(Al, Ta) co-doped anatase TiO2 (2 Al_Ti + 2 Ta_Ti in 8 f.u.), lowest arrangement found, stress-free, space group C222, the ideal anatase cell's axes a ≤ b | PBEsol on r2SCAN+rVV10 geometries (remark: this method missed its lab check) | high-frequency dielectric constant along a: 5.48 | ε_∞ (E ∥ b): 5.48 | optical dielectric constant along the c axis: 5.20
rutile-type TiO2 with 1 La and 1 Ta substituted on the Ti sublattice per 16-formula-unit cell, lowest arrangement found, stress-free, space group P1, the ideal rutile cell's axes a ≤ b | LDA (remark: the same calculation in PBEsol on the r2SCAN+rVV10 structure missed its lab check; the rutile cell is partly reconstructed; the rutile cell can't hold a distortion that may lower it) | high-frequency dielectric constant along a: 6.84 | ε_∞ (E ∥ b): 6.92 | optical dielectric constant along the c axis: 8.02
perovskite SrTiO3 with 1 Hf for Ti in 4 formula units, (110) film at +2% biaxial strain, space group P1, pseudocubic axes a ≤ b | PBEsol on r2SCAN+rVV10 geometries (remark: this method missed its lab check; for one orientation of the dopants) | high-frequency dielectric constant along a: 5.50 | ε_∞ (E ∥ b): 5.48 | optical dielectric constant along the c axis: 5.34
perovskite SrTiO3 with 7 Sr replaced by Ba in a supercell of 8 formula units, one quasi-random cell, stress-free, space group R3m, pseudocubic axes a ≤ b ≤ c | GGA-PBEsol (remark: the same calculation in PBEsol on the r2SCAN+rVV10 structure missed its lab check) | high-frequency dielectric constant along a: 6.04 | ε_∞ (E ∥ b): 6.04 | optical dielectric constant along the c axis: 6.04
perovskite SrTiO3 with 4 Sr replaced by Ca in a supercell of 8 formula units, one quasi-random cell, (001) film at +2% biaxial strain, space group Pm, pseudocubic axes a ≤ b | PBEsol on r2SCAN+rVV10 geometries (remark: this method missed its lab check; for one orientation of the dopants) | high-frequency dielectric constant along a: 5.35 | ε_∞ (E ∥ b): 5.65 | optical dielectric constant along the c axis: 5.92
perovskite phase of SrTiO3, (111) film clamped to the lattice of CaRuO3, space group P-1, pseudocubic axes a ≤ b ≤ c | PBEsol on r2SCAN+rVV10 geometries (remark: this method missed its lab check) | high-frequency dielectric constant along a: 6.29 | ε_∞ (E ∥ b): 6.31 | optical dielectric constant along the c axis: 6.28
r-TiO2 (rutile phase), (001) film at 0% biaxial strain, space group P42/mnm, the ideal rutile cell's axes a ≤ b | PBEsol on r2SCAN+rVV10 geometries (remark: this method missed its lab check) | high-frequency dielectric constant along a: 7.40 | ε_∞ (E ∥ b): 7.40 | optical dielectric constant along the c axis: 8.86
Ruddlesden-Popper form of Sr3Zr2O7, stress-free, space group Cmc21, the ideal Ruddlesden-Popper cell's axes a ≤ b | GGA-PBEsol (remark: the same calculation in PBEsol on the r2SCAN+rVV10 structure missed its lab check) | high-frequency dielectric constant along a: 4.38 | ε_∞ (E ∥ b): 4.38 | optical dielectric constant along the c axis: 4.32
perovskite phase of SrSnO3, (111) film at -2% biaxial strain, space group P21/c, pseudocubic axes a ≤ b ≤ c | LDA (remark: the same calculation in PBEsol on the r2SCAN+rVV10 structure missed its lab check) | high-frequency dielectric constant along a: 4.29 | ε_∞ (E ∥ b): 4.31 | optical dielectric constant along the c axis: 4.31
rutile TiO2 with 2 Y for Ti and 1 W for Ti in 8 formula units, lowest arrangement found, stress-free, space group Imm2, the ideal rutile cell's axes a ≤ b | LDA (remark: the same calculation in PBEsol on the r2SCAN+rVV10 structure missed its lab check) | high-frequency dielectric constant along a: 5.49 | ε_∞ (E ∥ b): 5.49 | optical dielectric constant along the c axis: 6.09
anatase TiO2 with 2 Pb for Ti and 2 O vacancies in 8 formula units, lowest arrangement found, stress-free, space group P-1, the ideal anatase cell's axes a ≤ b | GGA-PBEsol (remark: the same calculation in PBEsol on the r2SCAN+rVV10 structure missed its lab check; the anatase cell is probably only metastable) | high-frequency dielectric constant along a: 5.31 | ε_∞ (E ∥ b): 4.92 | optical dielectric constant along the c axis: 5.53
perovskite SrTiO3 with 1 Al for Ti and 1 interstitial H in 4 formula units, lowest arrangement found, stress-free, space group P1, pseudocubic axes a ≤ b ≤ c | LDA (remark: the same calculation in PBEsol on the r2SCAN+rVV10 structure missed its lab check) | high-frequency dielectric constant along a: 5.27 | ε_∞ (E ∥ b): 5.49 | optical dielectric constant along the c axis: 5.25
TiO2:Nd (rutile, 2 Nd_Ti + 1 V_O in 16 f.u.), lowest arrangement found, stress-free, space group P1, the ideal rutile cell's axes a ≤ b | LDA (remark: the same calculation in PBEsol on the r2SCAN+rVV10 structure missed its lab check; the rutile cell is partly reconstructed; the rutile cell can't hold a distortion that may lower it) | high-frequency dielectric constant along a: 6.23 | ε_∞ (E ∥ b): 6.30 | optical dielectric constant along the c axis: 7.13
Ruddlesden-Popper form of Sr3Hf2O7, (001) film at 0% biaxial strain, space group Cmc21, the ideal Ruddlesden-Popper cell's axes a ≤ b | PBEsol on r2SCAN+rVV10 geometries (remark: this method missed its lab check) | high-frequency dielectric constant along a: 4.22 | ε_∞ (E ∥ b): 4.22 | optical dielectric constant along the c axis: 4.20
perovskite BaTiO3 with 1 Ba replaced by Ca in a supercell of 8 formula units, stress-free, space group R3m, pseudocubic axes a ≤ b ≤ c | PBEsol on r2SCAN+rVV10 geometries (remark: this method missed its lab check; functionals give different space groups) | high-frequency dielectric constant along a: 5.97 | ε_∞ (E ∥ b): 5.97 | optical dielectric constant along the c axis: 5.97
rutile-type TiO2 with 2 Ga and 2 Sb substituted on the Ti sublattice per 8-formula-unit cell, lowest arrangement found, stress-free, space group Cmmm, the ideal rutile cell's axes a ≤ b | GGA-PBEsol (remark: the same calculation in PBEsol on the r2SCAN+rVV10 structure missed its lab check) | high-frequency dielectric constant along a: 5.42 | ε_∞ (E ∥ b): 5.42 | optical dielectric constant along the c axis: 6.56
8-formula-unit SrTiO3 perovskite supercell with 6 La substituted for Sr and 6 Al for Ti, one quasi-random cell, stress-free, space group Ama2, pseudocubic axes a ≤ b ≤ c | GGA-PBEsol (remark: the same calculation in PBEsol on the r2SCAN+rVV10 structure missed its lab check) | high-frequency dielectric constant along a: 5.02 | ε_∞ (E ∥ b): 5.00 | optical dielectric constant along the c axis: 5.00
perovskite phase of CaTiO3, (001) film clamped to the lattice of SrRuO3, space group Pmn21, pseudocubic axes a ≤ b | PBEsol on r2SCAN+rVV10 geometries (remark: this method missed its lab check) | high-frequency dielectric constant along a: 5.64 | ε_∞ (E ∥ b): 5.64 | optical dielectric constant along the c axis: 6.02
(Ga, Ta) co-doped anatase TiO2 (1 Ga_Ti + 1 Ta_Ti in 8 f.u.), lowest arrangement found, stress-free, space group P-42m, the ideal anatase cell's axes a ≤ b | GGA-PBEsol (remark: the same calculation in PBEsol on the r2SCAN+rVV10 structure missed its lab check) | high-frequency dielectric constant along a: 6.25 | ε_∞ (E ∥ b): 6.25 | optical dielectric constant along the c axis: 5.76
(Ca, Ta) co-doped anatase TiO2 (1 Ca_Ti + 2 Ta_Ti in 8 f.u.), lowest arrangement found, stress-free, space group P1, the ideal anatase cell's axes a ≤ b | PBEsol on r2SCAN+rVV10 geometries (remark: this method missed its lab check) | high-frequency dielectric constant along a: 5.81 | ε_∞ (E ∥ b): 5.65 | optical dielectric constant along the c axis: 5.23
rutile TiO2 codoped with 1 W_Ti and 2 N_O per 8 f.u., lowest arrangement found, stress-free, space group Cm, the ideal rutile cell's axes a ≤ b | LDA (remark: the same calculation in PBEsol on the r2SCAN+rVV10 structure missed its lab check) | high-frequency dielectric constant along a: 8.25 | ε_∞ (E ∥ b): 8.25 | optical dielectric constant along the c axis: 9.44
perovskite SrTiO3 with 1 Sr replaced by Ba in a supercell of 4 formula units, (111) film at 0% biaxial strain, space group Pm, pseudocubic axes a ≤ b ≤ c | GGA-PBEsol (remark: the same calculation in PBEsol on the r2SCAN+rVV10 structure missed its lab check; for one orientation of the dopants) | high-frequency dielectric constant along a: 6.17 | ε_∞ (E ∥ b): 6.09 | optical dielectric constant along the c axis: 6.09
r-TiO2 (rutile phase), (101) film strained 50% of the way to the lattice of WO2, space group P1, the ideal rutile cell's axes | GGA-PBEsol (remark: the same calculation in PBEsol on the r2SCAN+rVV10 structure missed its lab check) | high-frequency dielectric constant along a: 6.64 | ε_∞ (E ∥ b): 6.81 | optical dielectric constant along the c axis: 8.55
perovskite phase of BaSnO3, (001) film at -3% biaxial strain, space group I4/mcm, pseudocubic axes a ≤ b | PBEsol on r2SCAN+rVV10 geometries (remark: this method missed its lab check) | high-frequency dielectric constant along a: 4.73 | ε_∞ (E ∥ b): 4.73 | optical dielectric constant along the c axis: 4.84
(Sc, Sb) co-doped anatase TiO2 (1 Sc_Ti + 1 Sb_Ti in 8 f.u.), lowest arrangement found, stress-free, space group Cm, the ideal anatase cell's axes a ≤ b | LDA (remark: the same calculation in PBEsol on the r2SCAN+rVV10 structure missed its lab check) | high-frequency dielectric constant along a: 6.06 | ε_∞ (E ∥ b): 5.95 | optical dielectric constant along the c axis: 5.61
anatase TiO2 with 1 In for Ti and 1 P for Ti in 8 formula units, lowest arrangement found, stress-free, space group Cm, the ideal anatase cell's axes a ≤ b | GGA-PBEsol (remark: the same calculation in PBEsol on the r2SCAN+rVV10 structure missed its lab check) | high-frequency dielectric constant along a: 6.24 | ε_∞ (E ∥ b): 5.71 | optical dielectric constant along the c axis: 5.33
anatase TiO2:Sn (2 Sn_Ti per 8 f.u.), one quasi-random cell, stress-free, space group C2/m, the ideal anatase cell's axes a ≤ b | PBEsol on r2SCAN+rVV10 geometries (remark: this method missed its lab check) | high-frequency dielectric constant along a: 6.00 | ε_∞ (E ∥ b): 5.83 | optical dielectric constant along the c axis: 5.62
perovskite SrTiO3 with 1 Cd for Sr in 4 formula units, stress-free, space group P1, pseudocubic axes a ≤ b ≤ c | GGA-PBEsol (remark: the same calculation in PBEsol on the r2SCAN+rVV10 structure missed its lab check) | high-frequency dielectric constant along a: 6.38 | ε_∞ (E ∥ b): 6.59 | optical dielectric constant along the c axis: 6.30
anatase TiO2 with 2 Er for Ti and 1 O vacancy in 16 formula units, lowest arrangement found, stress-free, space group P1, the ideal anatase cell's axes a ≤ b | GGA-PBEsol (remark: the same calculation in PBEsol on the r2SCAN+rVV10 structure missed its lab check; the anatase cell is probably only metastable) | high-frequency dielectric constant along a: 6.15 | ε_∞ (E ∥ b): 5.87 | optical dielectric constant along the c axis: 5.61
TiO2:Nd (rutile, 2 Nd_Ti + 1 V_O in 8 f.u.), lowest arrangement found, stress-free, space group P1, the ideal rutile cell's axes a ≤ b | LDA (remark: the same calculation in PBEsol on the r2SCAN+rVV10 structure missed its lab check; the rutile cell is partly reconstructed) | high-frequency dielectric constant along a: 5.02 | ε_∞ (E ∥ b): 5.11 | optical dielectric constant along the c axis: 5.57
perovskite (BaTiO3)_8 cell with N occupying 1 and F occupying 1 of the O positions, lowest arrangement found, stress-free, space group Cm, pseudocubic axes a ≤ b ≤ c | LDA (remark: the same calculation in PBEsol on the r2SCAN+rVV10 structure missed its lab check) | high-frequency dielectric constant along a: 6.43 | ε_∞ (E ∥ b): 6.43 | optical dielectric constant along the c axis: 5.97
SrTiO3 perovskite with 2 Sc on Ti sites and 1 oxygen vacancy per 4 f.u., lowest arrangement found, stress-free, space group Cm, pseudocubic axes a ≤ b ≤ c | GGA-PBEsol (remark: the same calculation in PBEsol on the r2SCAN+rVV10 structure missed its lab check) | high-frequency dielectric constant along a: 4.75 | ε_∞ (E ∥ b): 4.74 | optical dielectric constant along the c axis: 4.56